formula	space group	functional	result	measured
Sr-Mg-Hg compound SrMg2Hg	Cmcm	r²SCAN	calculated energy band gap 0.00 eV	-
LiIrAl2	Fm-3m	GGA-PBEsol	logarithmically averaged phonon energy ħω_log 17.1 meV; λL (clean limit) 33 nm; intrinsic coherence length ξ0 1307 nm; λ⟨ω²⟩ 297 meV²	-
lithium strontium nickel nitride (LiSr2NiN2)	Pmmm	phonons alone in PBEsol, at 300 K	electron mean free path λ (300 K) 62.0 nm	-
lithium silicide (Li2Si)	R-3m	r²SCAN	volume 16.8 A^3/atom	-
cesium mercury sulfide (Cs2HgS2)	C2/m	r2SCAN+rVV10	calculated density 4.23 g cm⁻³; E_coh 2.71 eV per atom	-
O4Y2	C2/m	r2SCAN+rVV10	calculated density 4.91 g cm⁻³; ΔE vs. competing phases 196 meV/atom; E_coh 6.45 eV per atom	-
F2NaNbO2	Pc	r²SCAN	formation enthalpy -3.06 eV per atom	-
silver gallium tin selenide (AgGaSnSe4)	I-4	r2SCAN+rVV10	volume 26.7 A^3/atom	-
rubidium palladium oxide (Rb2PdO2)	Immm	GGA-PBEsol	calculated minimum direct energy gap 1.42 eV	-
platinum copper gallium germanide (Pt4CuGaGe)	P4/mmm	linear response in PBEsol	dimensionless e-ph coupling constant 0.19	-
yttrium bismuth protactinium oxide (Y2BiPa3O12)	Cmmm	r²SCAN	magnetic moment per atom 0.00 μB/atom	-
NaBaBr3	Cmcm	r²SCAN	wave-like tunneling fraction of the lattice thermal conductivity at 300 K from the Boltzmann transport equation with r2SCAN 22 %; max/min LTC anisotropy at 300 K (DFT-r2SCAN + BTE) 1.70; minimum over directions of the lattice thermal conductivity κl at 300 K from r2SCAN Boltzmann transport 0.45 W m⁻¹ K⁻¹; average relative linewidth ⟨Γ/ω⟩ at 300 K from the r2SCAN phonon Boltzmann equation 7.0 %; lattice contribution to the thermal conductivity at 300 K, maximized over direction (Boltzmann equation, r2SCAN functional) 0.76 W m⁻¹ K⁻¹; thermal-conductivity-weighted median phonon mean free path at 300 K from r2SCAN BTE calculations 5.2 nm	-
K2BrCl5	C2/m	r2SCAN+rVV10	calculated energy band gap 2.37 eV	-
lanthanum tungsten oxide (LaW2O6)	P4/mmm	r²SCAN	magnetic moment per atom 0.00 μB/atom	-
cinnabar-type mercuric oxide	-	r²SCAN	average electron effective mass 1.21 m0	-
HP-bismuth oxide	P31c	r2SCAN+rVV10	formation enthalpy -1.32 eV per atom	Bi2O3 (P21/c): formation enthalpy = -573.9 kJ/mol
sodium hexafluoroyttrate (Na3YF6)	Pna21	r²SCAN	calculated energy band gap 7.07 eV	-
Na-Pd-Cd compound NaPdCd2	Cmcm	r²SCAN	calculated density 6.86 g cm⁻³; E_coh 2.09 eV per atom; density of states at the Fermi level 0.297 per eV per atom	-
Be4PbAs3	P4/mmm	phonons alone in PBEsol, at 300 K	electron mean free path λ (300 K) 4.3 nm	-
Cl8I3Sb	P-1	r2SCAN+D4	static εr 6.9	-
lithium barium lanthanum chloride (LiBaLaCl6)	P3	r2SCAN+rVV10	static εr 13.6	-
rubidium calcium tin oxide (Rb2CaSnO4)	P2/m	r²SCAN	volume 16.0 A^3/atom	-
Sm-Er-Tl compound Sm3Er3Tl2	Im-3m	PBEsol, quasi-harmonic to first order	direction-averaged linear CTE at 300 K from PBEsol 14.0 ppm/K; mean linear CTE (300–1000 K, PBEsol) 14.3 ppm/K; mode-averaged Grüneisen parameter at 300 K calculated with the PBEsol functional 1.41; αV BT (300 K, PBEsol) 2.19 MPa/K	-
Ba3Nb6O26Si4	P31m	PBE0	calculated energy band gap 5.28 eV	-